Calculated properties

RbK₂UBr₆ (R3, rhombohedral) / r2SCAN+U / absolute local spin moment on U including SOC: 2.69 μB / net spin moment μ$_{S}$ from a spin-orbit calculation: 2.90 μB per formula unit
trigonal CsTlMoCl$_{6}$ (P312, No. 149) / r2SCAN+U+rVV10 / absolute local spin moment on Mo including SOC: 1.49 μB
trigonal YScOsO$_{6}$ (P-31c, No. 163) / DFT (r2SCAN) / absolute local spin moment on Os including SOC: 0.88 μB / net spin moment μ$_{S}$ from a spin-orbit calculation: 1.90 μB per formula unit
Li4Re3O8 (R-3m) / DFT (r2SCAN) / absolute local spin moment on Re including SOC: 0.47 μB
rhombohedral CsIn$_{2}$NpI$_{6}$ (R3, No. 146) / r2SCAN+rVV10 / absolute local spin moment on Np including SOC: 3.72 μB / net spin moment μ$_{S}$ from a spin-orbit calculation: 3.89 μB per formula unit
tetragonal Hf$_{4}$VSn$_{3}$ (I4/mcm, No. 140) / DFT (r2SCAN) / absolute local spin moment on V including SOC: 1.91 μB
PaSeCl2 (P21/m) / r2SCAN+rVV10 / absolute local spin moment on Pa including SOC: 0.83 μB
cubic Rb$_{2}$CaNpO$_{6}$ (Fm-3m, No. 225) / DFT (r2SCAN) / absolute local spin moment on O including SOC: 0.10 μB / net spin moment μ$_{S}$ from a spin-orbit calculation: 0.74 μB per formula unit